Calculated properties

The reaction O-H* + AlMe3 → O-AlMe2* + CH4 (first ligand exchange) on SiO<sub>2</sub>(10-10) α-quartz surface bearing 7.6 vicinal silanols/nm² (1.31 nm² cell) was studied in rev-vdW-DF2//r2SCAN+rVV10 (remark: r2SCAN+rVV10 missed its lab check on barriers), where its activation barrier (from the adsorbed state) equals 0.34 eV, its transition-state energy (relative to the separated reactants) equals -0.59 eV and its reverse barrier (from the adsorbed products) equals 2.15 eV.